Computed values

DD-RSH-CAM run on ordered Hf₀.₅Zr₀.₅O₂ (No. 4), rhodium dopant on a zirconium site (Rh_Zr), an ordered alloy finished: zero-phonon line energy E_ZPL for capture of a hole by the defect with charge -2 = 4.09 eV, dFC (hole capture, initial charge state -2) = 1.58 eV, average phonon energy ⟨ħω⟩ for hole trapping at a defect of charge -2 = 54 meV, lower bound to the Huang-Rhys S factor for hole capture at a centre in charge state -2 = 29.6, classical hole capture barrier (q = -2) = 0.99 eV, PL band maximum ħω_max for radiative capture of a VBM hole in charge state -2 = 2.50 eV
r2SCAN+rVV10 run on GaN(10-10), with one F on each top Ga and one H on each top N, after adsorbing 2.0 HF per nm², removal of one surface atom as NH3(g), 0.99 nm² cell (remark: not checked against measurements; an upper bound) finished: E_removal (easiest site found, any ligands from the surface) = 2.73 eV
binary-encounter-Bethe (BEB) theory on Hartree-Fock orbitals with an ωB97M-V threshold run on gaseous Nb(O)H(OiPr)2, name: hydridodiisopropoxooxoniobium (remark: not checked against measurements) finished: total electron ionization cross section at 100 eV = 23.1 Å², total electron ionization cross section at 200 eV = 19.0 Å², total electron ionization cross section at 500 eV = 11.5 Å², total electron ionization cross section at 1000 eV = 7.05 Å²
r2SCAN molecular dynamics run on amorphous Al₂O₃ bearing F, in a rearranged configuration, recoil ejection of O from the surface, kick along the outward normal to the O atom, which has 2 O-Al bonds to the surface and lies 2.28 Å below the highest atom, 1.11 nm² cell at 0 K, one trajectory after a recoil of 10.96 eV (remark: a learned potential made the glass) finished: F_restoring on O at t = 4.78 fs = 4.95 eV/Å, F_restoring on O at t = 10.21 fs = 6.56 eV/Å, F_restoring on O at t = 15.92 fs = 5.93 eV/Å, F_restoring on O at t = 25.48 fs = 1.92 eV/Å, F_restoring on O at t = 38.09 fs = 1.42 eV/Å, F_restoring on O at t = 57.62 fs = 0.63 eV/Å
r2SCAN+rVV10 run on borophosphosilicate glass with three B and two P to 14 Si (modelled as Si28B6P4O75), reaction Si-O + CH3OH → Si-OCH3 + H-O of one molecule with one Si-O bond, at one 1.66 Å bond picked for a low transition state, with the attacked Si bonded to 4 O, and the leaving O to 1 P and 1 Si at an angle of 123° to the bond (remark: barely checked against measurements; the glass is a bond-switching model; other bonds change too; probably about 0.2 eV too low, to judge by coupled cluster on molecules; includes a lasting rearrangement of the glass; a higher saddle may lie on the way) finished: transition-state energy relative to the gas-phase molecule and pristine glass = 0.02 eV
binary-encounter-Bethe (BEB) theory on G0W0 levels//ωB97X-D3(BJ) run on gaseous ScH2(NH2), name: amidodihydridoscandium (remark: not checked against measurements) finished: Maxwellian electron-impact ionization rate coefficient at Te = 2 eV = 4e-16 m³/s, Maxwellian electron-impact ionization rate coefficient at Te = 3 eV = 2.8e-15 m³/s, Maxwellian electron-impact ionization rate coefficient at Te = 5 eV = 1.6e-14 m³/s, Maxwellian electron-impact ionization rate coefficient at Te = 10 eV = 6.9e-14 m³/s
DFT (r2SCAN) run on PtAl2 (Fm-3m), free-standing 1.25 nm thick (110) film, 6 atomic layers (remark: not checked against measurements) finished: formation energy per atom relative to the parent bulk crystal at 0 K = 0.255 eV/atom, excess energy per unit nominal surface area at 0 K = 1.50 J/m^2
LAK on r2SCAN geometries run on amorphous InGaO_x (In/Ga = 1/5), O atom (bonded to 1 In and 3 Ga at 1.89 to 2.46 Å), defect-free, quenched sample 4 (remark: such values missed their lab check; a learned potential made the glass) finished: C_Q (e²qQ/h) of ¹⁷O = -2.03 MHz
harmonic transition-state theory on optB88-vdW//rev-vdW-DF2 run on reaction Ru(Cp)* + H* → Ru* + CpH* on Ru(10-15) (remark: the same calculation in rev-vdW-DF2 missed its lab check on barriers; an adsorbate's ring lies on the surface, and has nearly left its metal; the saddle is only one stage's, and another may be higher; the barrier may be far too high, as the path may not begin at the reactant's lowest pose; DFT didn't follow the whole path) finished: 200 °C forward rate constant per site at unit coverages, log10(k/s⁻¹) = -4.2, 300 °C forward rate constant per site at unit coverages, log10(k/s⁻¹) = -1.2, 400 °C forward rate constant per site at unit coverages, log10(k/s⁻¹) = 0.9
r2SCAN+rVV10//rev-vdW-DF2 run on the sublimation Al2(tBu)4(CH5N2)2(s) → Al2(tBu)4(CH5N2)2(g) (CH5N2 has SMILES CN[NH-]), molecular crystal, space group P21/c, 4 formula units per primitive cell, hypothetical packing copied from the Ga analogue (remark: the same calculation in rev-vdW-DF2 missed its lab check on differences between like compounds) finished: static sublimation energy without vibrational contributions = 150.3 kJ mol⁻¹, estimated sublimation enthalpy ΔH_sub at 298 K (static ΔE_sub − 2RT) = 145.4 kJ mol⁻¹
r2SCAN+rVV10 on r2SCAN geometries run on interstitial Ni atom in organosilicate glass (SiCOH) with 25% CH₂ bridges, charge -1, Fermi level at mid-gap, mean over cells' lowest sites (remark: not checked against measurements; the glass is a bond-switching model) finished: solution energy with respect to elemental bulk Ni = 4.14 eV, E_sol vs. isolated Ni atom = -0.71 eV
PBEsol with a finer k-mesh on r2SCAN+rVV10 geometries run on polar Pca2_1 ZrO₂(111) slab between the (0001) faces of two ruthenium electrodes shorted together, 6 cation planes thick, hcp Ru strained to fit the film, abrupt single-domain model, polarization counted from cubic fluorite, with 1/2 N added for each outermost cation at its top interface, polarized away from the top interface (remark: not checked against measurements; includes any change in the interface's reconstruction) finished: energy of the N-enriched interface relative to the stoichiometric one (N₂ reservoir at 0 K, no corrections) = -0.51 eV per N added
rev-vdW-DF2 run on reaction NiCp(NO)* → Ni(cyclo[CCHCHCHCH])(NO)* + H* on Ni/Si-terminated NiSi(111) precovered with 1.9 (Cp) per nm², 1.54 nm² cell (remark: this method missed its lab check on clean surfaces' barriers) finished: energy barrier for the surface reaction from the adsorbed initial state = 1.42 eV, ETS − E(gas-phase reactant) = -1.20 eV
rev-vdW-DF2 run on the reaction CH2CH* → CH2* + CH* on Al/Cu-terminated θ-CuAl2(101) (remark: not checked against measurements) finished: surface reaction energy ΔE, each adsorbate in its own cell = 0.68 eV
r2SCAN+rVV10 run on amorphous phase of ZnSnO₃, reaction Zn-O + NH3 → Zn-NH2 + H-O of one molecule with one Zn-O bond, at one 1.96 Å bond picked for a low product, with the attacked Zn bonded to 4 O, and the leaving O to 3 Zn and 1 Sn at angles of 98°, 109° and 148° to the bond, before the molecule comes (remark: a learned potential made the glass) finished: net atomic charge on the attacked Zn (Bader) = 1.31 e, Bader charge on the leaving O atom = -1.26 e
RPBE//rev-vdW-DF2 run on CH₃CH₂I(a) → CH₃CHI(a) + H(a) on the Pt(111) facet (remark: not checked against measurements) finished: surface reaction energy ΔE, each adsorbate in its own cell = 0.06 eV
RPBE//rev-vdW-DF2 run on the reaction ScCp2Cl* → ScCpCl* + (Cp)* on Al/Sc-terminated Al3Sc(111) precovered with 3.4 CH3CH(CH2)CH3 per nm², 2.03 nm² cell (remark: DFT didn't follow the whole path; it binds differently on the clean surface; the clean surface's value is doubtful) finished: transition-state energy relative to that on the clean surface, both referenced to the gas phase = 5.30 eV
HSE06 on r2SCAN geometries run on amorphous GaZnO_x (Ga/Zn = 5/1), O atom (bonded to 3 Ga; 3.89 Å from the defect) at an O vacancy (charge +2; the missing O was bonded to 3 Ga; nearest metals Ga at 1.5 Å, Ga at 2.0 Å, Ga at 2.8 Å, Ga at 3.0 Å and Ga at 3.4 Å) (remark: such values missed their lab check; a learned potential made the glass) finished: C_Q (e²qQ/h) of ¹⁷O = 5.27 MHz
DFT (r2SCAN) run on amorphous Ga-Zn oxide (Ga:Zn = 1:2), O atom (bonded to 1 Ga and 3 Zn; to 1 Ga and 2 Zn without the defect; 3.34 Å from the defect) at interstitial H (charge +1; as a hydroxyl; nearest metals Zn at 2.3 Å, Zn at 2.4 Å, Ga at 2.6 Å, Zn at 2.7 Å and Zn at 3.1 Å) (remark: such values missed their lab check; a learned potential made the glass; includes a lasting rearrangement of the glass) finished: C_Q (e²qQ/h) of ¹⁷O = 4.15 MHz, asymmetry ηQ of the quadrupole coupling tensor = 0.77
HSE06 on r2SCAN geometries run on amorphous Ga2O3, O atom (bonded to 3 Ga; 3.69 Å from the defect) at an O vacancy holding one H (charge -1; as H on metal; the missing O was bonded to 3 Ga; nearest metals Ga at 1.9 Å, Ga at 1.9 Å, Ga at 2.0 Å, Ga at 2.6 Å and Ga at 3.2 Å) (remark: such values missed their lab check; a learned potential made the glass; metals trap two of the electrons) finished: C_Q (e²qQ/h) of ¹⁷O = 4.99 MHz
hybrid DFT (HSE06) run on 4H-SiC (P63mc), interstitial Ag, 4H polytype, charge 0, spin 1/2, about Cs symmetry, nucleus: Si with 3 C at 1.79 to 1.96 Å, 1 Ag at 2.15 Å and 3 Si at 2.44 to 2.55 Å, with the most spin (remark: this charge is never the stable one; the isotropic part lacks core polarization) finished: ²⁹Si HFC Axx (principal value of smallest magnitude) = -351 MHz, ²⁹Si A-tensor principal component of second-largest magnitude = -351 MHz, ²⁹Si principal hyperfine coupling constant of largest magnitude = -489 MHz
ωB97X-D3(BJ) run on gas-phase formation of InH₃ and BH₂Cl from InH₂Cl and BH₃ via ligand exchange finished: newly formed In–H bond distance in product 1 = 1.72 Å, MBO of the newly formed In–H bond in product 1 = 0.96, Hirshfeld charge of In in the first product = 0.45 e
ωB97M-V//ωB97X-D3(BJ) run on the gas-phase ion-pair formation e⁻ + IrCp(vtms)(CO) → IrCp(vtms)⁻ (rearranged) + CO⁺ + e⁻, vtms: vinyltrimethylsilane (remark: not checked against measurements) finished: thermodynamic threshold energy at 0 K = 15.39 eV
HSE06-D3(BJ)//r2SCAN+rVV10 run on fluorine-terminated germanium (110) with one Ge-F bond per top-layer atom, etch step (*Ge)(*GeF)GeF2 + HF(g) → (*GeF)GeF3 + *GeH (HF breaking the Ge-Ge back bond; once the site has reacted with 1 F2), 1.36 nm² cell (remark: r2SCAN+rVV10 missed its lab check on barriers) finished: E(TS) − E(adsorbed reactants) = 1.32 eV, transition state energy ETS referenced to the free reactants = 0.99 eV, energy barrier for the reverse reaction = 1.20 eV
r2SCAN-D4/SMD//B3LYP-D4 with 12 explicit outer waters run on reaction [TeO(OH)₂(H₂O)₂] + C₂H₂O₄ ⇌ [Te(C₂HO₄)(OH)₃(H₂O)₂] in aqueous solution, ligand, in any protonation state: oxalate (remark: not checked against measurements, and ωB97M-V/SMD's mean absolute error on binding constants is 2.5 log units) finished: log_10 K (25 °C) = 0.4
RPBE run on W (No. 229), ordered alloy with Ta on 1 of 16 W sites, neutral W15Ta cell of symmetry Pm-3m, in tension along [100], other stresses relaxed finished: true tensile stress at 1% strain = 3.90 GPa, true tensile stress at 2.5% strain = 9.20 GPa, true tensile stress at 5% strain = 16.4 GPa, true tensile stress at 7.5% strain = 21.9 GPa, true tensile stress at 10% strain = 25.5 GPa, true tensile stress at 12.5% strain = 27.0 GPa
r2SCAN+rVV10 run on wurtzite-phase Al₀.₇₅Sc₀.₂₅N in which arsenic occupies 8.33% of the anion positions, stress-free, one quasi-random Al36Sc12N44As4 cell, uniform polarization reversal through the layered hexagonal structure (remark: not checked against measurements) finished: transition-state energy for polarization switching, relative to the initial polar state = 235.1 meV per formula unit, total energy change on polarization reversal with the dopant configuration frozen = 35.2 meV per formula unit, ½ΔP on switching, c-axis component = 104.3 μC cm⁻²
B3LYP-D4/C-PCM with no outer waters run on [WF₃(OH)₃]²⁻ in aqueous solution, octahedral, triplet finished: O-H bond distance (most positive H) = 0.970 Å, zero point energy EZP = 113.2 kJ mol⁻¹, coordination number of tungsten = 6
DFT (PBEsol) run on neodymium-doped ZrO₂ in the polar Pca2_1 phase, Nd on 6.25% of cation sites with compensating V_O on 1.56% of O sites, (111) film at +2% biaxial strain, one quasi-random Zr30Nd2O63 cell, uniform polarization reversal through the tetragonal structure (remark: not checked against measurements; the tetragonal structure is distorted) finished: total energy change on polarization reversal with the dopant configuration frozen = 20.9 meV per formula unit, ½ΔP on switching, c-axis component = 41.8 μC cm⁻²
r2SCAN+rVV10 on rev-vdW-DF2 geometries run on bare WC(0001), ending in W, ordered monolayer of the carboxylic acid C9H18O2 (R-COOH → RCOO* + ½ H2, R = octyl), 3.9 molecules per nm², 2 per cell (remark: not checked against measurements; a carboxylate has bent over, and binds through its carbon too) finished: grafting energy per molecule from the vapour onto the ungrafted surface (favourable when negative) = -2.58 eV
HSE06-D3(BJ)//r2SCAN+rVV10 with a CCSD(T) cluster correction run on α-cristobalite SiO₂(101) surface with 4.9 single silanols/nm², etch step (*CH2)Si(CH3)3 + H2O(g) → *CH3 + Si(CH3)3(OH)(g) (H2O breaking the last Si-C back bond), 1.63 nm² cell (remark: not checked against measurements) finished: energy of adsorption before reaction (negative = favourable) = -0.62 eV, net energy change from isolated reactants to isolated products = -0.69 eV, energy of the adsorbed products relative to the separated reactants = -1.34 eV, desorption energy of the gas-phase product = 0.66 eV
DFT (r2SCAN) run on hexagonal TaN (No. 189), bromine diffusing interstitially, at rest Br takes a site of N and pushes that atom out (remark: not checked against measurements; the small cell strains the interstitial, raising its energy; the small cell strains the saddle, raising its energy; a lower path may have been missed) finished: diffusion barrier along [001] without ZPE correction = 3.71 eV, energy barrier to diffusion along [001] with zero-point correction = 3.70 eV